hexagonal Y4MnOSe6 (space group No. 186) | r²SCAN and PBEsol+U | largest shear thickness coupling k2 3.6 % | largest clamped film e31f 0.58 C/m² | largest harvesting figure 1.6 GPa